{"formula": "BaHgSn", "sg": "P63/mmc", "case": "(11-24) surface, ending in BaHgSn over BaHgSn", "xc": "r²SCAN", "outer atoms move out from slab middle (Hg) [Å]": -0.29, "outer atoms move out from slab middle (Sn) [Å]": 0.21, "outer atoms move out from slab middle (Ba) [Å]": -0.07}
{"formula": "cubic diamond (C)", "case": "arsenic–silicon defect pair (As_C–Si_C)", "xc": "HSE06", "binding energy (positive if they attract) (Fermi level at the valence band's top) [eV]": -1.95, "binding energy (positive if they attract) (Fermi level at mid-gap) [eV]": -1.95, "binding energy (positive if they attract) (Fermi level at the conduction band's bottom) [eV]": -0.63, "binding energy (positive if they attract) (between neutral defects) [eV]": -1.72}
{"formula": "PdSeO4", "sg": "C2/c", "case": "(11-1) surface, outermost layer O (out of SeO2), subsurface SeO (out of SeO2) and O", "xc": "r²SCAN", "outer atoms move out from slab middle (O) [Å]": -0.88}
{"formula": "NiPd5", "sg": "P4/mmm", "case": "(001) surface, ending in Pd over Pd, Pd and Ni", "xc": "r²SCAN", "work function [eV]": 5.1}
{"formula": "MgBa3Sb2O9", "sg": "P63/mmc", "case": "lanthanum atom occupying a barium lattice site (La_Ba), site 2b, x/a = 0, y/b = 0, z/c = 0.25", "xc": "r2SCAN with HSE06 band edges", "unpaired electrons (charge +1)": 0.00, "unpaired electrons (charge 0)": 1, "unpaired electrons (charge -1)": 0.00}
{"formula": "CuAg3O2", "sg": "R-3m", "case": "(10-11) surface, outermost layer half a layer of Ag, subsurface O, from the bulk band edges", "xc": "HSE06", "electron affinity [eV]": 5.0}
{"formula": "Cd0.1Zn0.9Te", "sg": "P63mc", "case": "chemically disordered alloy", "xc": "HSE06", "computed band gap [eV]": 2.2}
{"formula": "MnRbO2", "sg": "P-1", "case": "(110) surface, outermost layer Rb, subsurface Rb and Rb, from the bulk band edges", "xc": "HSE06", "electron affinity [eV]": -0.6}
{"formula": "B33 NiZr", "sg": "Cmcm", "case": "(001) surface, outermost layer NiZr, subsurface NiZr", "xc": "r²SCAN", "outer atoms move out from slab middle (Zr) [Å]": -0.11, "outer atoms move out from slab middle (Ni) [Å]": -0.10}
{"formula": "InAgP2Se6", "sg": "P-31c", "xc": "r2SCAN+rVV10", "exfoliation energy [meV/Å²]": 17.2, "exfoliation energy [meV/atom]": 63, "layer ionisation energy [eV]": 5.61, "layer electron affinity [eV]": 4.28}
{"formula": "PbBaSi2O6", "sg": "Cmcm", "case": "(010) surface, outermost layer Ba, subsurface 4 O, from the bulk band edges", "xc": "HSE06", "ionization energy [eV]": 5.2}
{"formula": "InCu4Tb", "sg": "F-43m", "case": "(111) surface, outermost layer In, subsurface Cu", "xc": "r²SCAN", "work function [eV]": 4.6}